Calculations on hexagonal Al$_{12}$Ni$_{7}$Y$_{2}$ (P-6) with r2SCAN meta-GGA yield a PDOS(E$_{F}$) of yttrium 4d orbitals per eV per atom of Y of 0.45, a PDOS(E$_{F}$) of nickel 3d orbitals per eV per atom of Ni of 0.27 and a PDOS(E$_{F}$) of aluminum 3p orbitals per eV per atom of Al of 0.17.